Dy2MgGe2 [P4/mbm, tetragonal]; DFT (PBE); density 7.32 g/cm³; energy above competing phases -26 meV/atom; states at Fermi level 0.31 per eV per atom